Computed values

When an H atom (neighbours Ga at 1.58 Å (which has 3 O); nearest O at 2.75 and 2.78 Å) at an O vacancy holding one H (charge +1; as H on metal; the missing O was bonded to 1 In and 3 Ga; nearest metals Ga at 2.0 Å, Ga at 2.3 Å, Ga at 2.4 Å, In at 2.5 Å and Ga at 3.7 Å) in am-InGaZnO4 is calculated with HSE06 on r2SCAN geometries (remark: such values missed their lab check, which had only other elements; a learned potential made the glass), the ²H quadrupole coupling constant C_Q is 0.076 MHz and the quadrupolar asymmetry parameter ηQ is 0.07.
When CH2NC(CH3)NC on Ni-terminated δ-Ni2Si(100), indexed with b < a < c is calculated with RPBE//rev-vdW-DF2 (remark: the same calculation in rev-vdW-DF2 missed its lab check), the formation energy w.r.t. CH4(g) + NH3(g) + H2(g) is 7.31 eV.
When a Mo atom (in Cl3H3MoN2; bonded to N and 3 Cl, and to N of the surface) of the adsorbed product of the step N-MoCl4* + N2H4 → N-MoCl3(NHNH2)* + HCl (earlier: MoCl5 binds at N-H and loses Cl as HCl) on NH2/NH-terminated β-Si3N4(0001) with 6.0 NH2 nm⁻² and 6.0 NH nm⁻² (0.67 nm⁻² coverage) is calculated with HSE06 ΔSCF on r2SCAN+rVV10 geometries (remark: not checked against measurements; the product may have lower forms; about the mean of a spin-split line; functionals disagree widely; less sure for a transition metal in a compound), the core-level Mo 3d5/2 binding-energy shift (relative to Mo bonded to 6 C in gaseous hexacarbonylmolybdenum) is -0.25 eV.
We ran HSE06 on r2SCAN geometries on a Zn atom (bonded to 4 O; 2.58 Å from the defect) at an O vacancy (charge +2; the missing O was bonded to 1 In and 2 Zn; nearest metals In at 2.3 Å, Zn at 2.6 Å, Zn at 2.9 Å, Zn at 2.9 Å and Zn at 3.1 Å) in a-InGaZnO (In:Ga:Zn = 1:3:6) (remark: such values missed their lab check; a learned potential made the glass) and found that its C_Q(⁶⁷Zn) is 36.9 MHz.
We ran HSE06 + Boltzmann transport with a constant mean free path on rock-salt HfC (Fm-3m) (r2SCAN structure) (remark: the same calculation in r2SCAN missed its lab check; the mean Hall coefficient's sign depends on the scattering that is assumed) and found that its ordinary Hall coefficient R0 in the weak-field limit at 295 K (negative for electron-like carriers) is -4.91 ×10⁻¹⁰ m³/C.
When polar orthorhombic (Pca2_1) Hf0.5Zr0.5O2, Gd on 3.12% of cation sites, Ga on 3.12% of cation sites, compensating O vacancies on 1.56% of O sites (zero external stress, random alloy modelled by one Hf15Zr15GdGaO63 SQS) is calculated with DFT (LDA), the mean static dielectric constant at fixed strain is 24.1, the static k value along the long a-axis at fixed strain is 20.6, the static dielectric tensor component ε22 at constant strain is 25.3 and the static relative permittivity εr along the polar c-axis at constant strain is 26.5.
When the reaction MoCl5 → MoCl4* + Cl* at a full inhibitor layer of ethanol (bound by EtOH + OH* → C2H5O* + H2O; 5.4 per nm²), less one molecule per cell, on a-Al2O3 (7.2 OH/nm²) (1.11 nm² surface unit cell) is calculated with rev-vdW-DF2//r2SCAN+rVV10 (remark: not checked against measurements; from a constrained structure, not a true saddle; one patch of a glass that a learned potential made; the slab has a lower form; the true top may be higher), the transition-state energy referenced to the reactants at infinite separation is 1.25 eV, the Ea from the adsorbed state is 2.05 eV and the shift of the transition-state energy by the inhibitor, inhibited less uninhibited surface, each at its best site is 2.66 eV.
When an isolated pair of neutral Ag and In atoms (lowest electronic state found, relative to the separate atoms) is calculated with scalar-relativistic CCSD(T) (remark: not checked against measurements), the interaction energy at a separation of 1.5 Å is 30.12 eV, the interaction energy at a separation of 1.6 Å is 18.83 eV, the interaction energy at a separation of 1.8 Å is 6.673 eV, the interaction energy at a separation of 2 Å is 1.477 eV, the interaction energy at a separation of 2.2 Å is -0.718 eV and the interaction energy at a separation of 2.4 Å is -1.589 eV.
We ran r2SCAN+rVV10 on a surface N atom (bonded to 2 H and Al, and to Al of the adsorbate; donating 2 H bonds to N; level with the adsorbate-free surface's top heavy atom) beside the adsorbed product of the step N-AlEt2* + NH3 → N-AlEt(NH2)* + C2H6 (earlier: AlEt3 monomer binds at N-H and loses Et as C2H6) on AlN(10-10) with one NH2 on each surface Al atom and one H on each surface N atom (1.08 nm⁻² coverage) (remark: the product may have lower forms) and found that its d_N-H is 1.02 Å, its d_N-Al is 1.88 Å, its interatomic distance of the N-Al bond (substrate to adsorbate) is 1.94 Å and its shortest H···acceptor distance for H-bonds donated to N is 2.18 Å.
When O on P's site in zinc-blende InP (F-43m) (in its lowest form at each charge) is calculated with DD-r2SCAN, the (+/0) defect level above the top of the valence band is 1.16 eV, the pressure coefficient of the (+1/0) transition level relative to the valence band maximum is 4 meV/GPa and the linear pressure coefficient of E_CBM − ε(+1/0) is 83 meV/GPa.
When O-vacancy defect near the interface of an amorphous SiO2 film on amorphous InGaZnO4 (model #2) (distance to interface 2 = 4.4 Å, in a-SiO2, Si coordination number 2, EF − E_VBM(a-InGaZnO4) = 0, μ from the O2 molecule) is calculated with HISS (remark: one site in one model; not checked against measurements), the formation energy (q = +2) is 1.29 eV, the formation energy (q = +1) is 4.52 eV and the formation energy (q = 0) is 5.51 eV.
We ran r2SCAN+rVV10 on atomic H adsorbed on fluorinated rutile SnO2(110), with 4.7 terminal F and 4.7 bridging F per nm² (adsorbate density 0.78 nm^-2) (remark: a self-trapped state could be lower; the gap nearly closes, so it's sensitive to the cell and method) and found that its shortest H(adsorbate)-F(surface) bond length is 1.15 Å.